DFT results

Q: What does PBEsol on HSE06 bands + spin-orbit coupling give for electrons in CdZnTe2 (P-4m2)?
A: The a-axis conductivity mass at 300 K is 0.11 m₀ and the m*_cond (∥ c, 300 K) is 0.13 m₀.

Task: estimate the PBEsol on HSE06 bands result for electrons in InAlN2 (Pmc21).
Answer: a-axis conductivity mass at 300 K 0.22 m₀, conductivity effective mass along b at 300 K 0.24 m₀ and m*_cond (∥ c, 300 K) 0.22 m₀

Q: What does PBEsol on HSE06 bands + spin-orbit coupling give for holes in tetragonal PbTiO3 (P4mm)?
A: The a-axis conductivity mass at 300 K is 0.47 m₀ and the m*_cond (∥ c, 300 K) is 1.0 m₀.

Task: estimate the PBEsol on HSE06 bands result for p-type carriers in 2H-molybdenum diselenide.
Answer: a-axis conductivity mass at 300 K 0.79 m₀ and m*_cond (∥ c, 300 K) 1.1 m₀

Task: estimate the PBEsol on HSE06 bands + spin-orbit coupling result for p-type carriers in hexagonal diamond silicon (P6₃/mmc, #194).
Answer: a-axis conductivity mass at 300 K 0.39 m₀ and m*_cond (∥ c, 300 K) 0.58 m₀

Task: estimate the PBEsol on HSE06 bands + spin-orbit coupling result for electron carriers in Ge1 O8 Zr3 (I4̄2m, #121) (remark: Along at least one direction, the mobility isn't converged; The power factor isn't converged with the carriers' mesh of wavevectors).
Answer: a-axis conductivity mass at 300 K 1.1 m₀ and m*_cond (∥ c, 300 K) 3.6 m₀

Q: What does PBEsol on HSE06 bands + spin-orbit coupling give for p-type carriers in hexagonal cadmium sulfide?
A: The a-axis conductivity mass at 300 K is 1.2 m₀ and the m*_cond (∥ c, 300 K) is 1.5 m₀.

Q: What does PBEsol on HSE06 bands give for electron carriers in chalcopyrite magnesium silicon phosphide?
A: The a-axis conductivity mass at 300 K is 0.34 m₀ and the m*_cond (∥ c, 300 K) is 0.38 m₀.

Task: estimate the PBEsol on HSE06 bands result for electrons in delafossite AgAlO2 (R-3m).
Answer: a-axis conductivity mass at 300 K 1.1 m₀ and m*_cond (∥ c, 300 K) 0.27 m₀

Q: What does PBEsol on HSE06 bands give for electron carriers in β-silicon nitride (P6₃/m, #176)?
A: The a-axis conductivity mass at 300 K is 1.4 m₀ and the m*_cond (∥ c, 300 K) is 0.21 m₀.